| compound | symmetry | method | K_0 [GPa] |
|---|---|---|---|
| IrCo4 | I4/m | r²SCAN | 218 |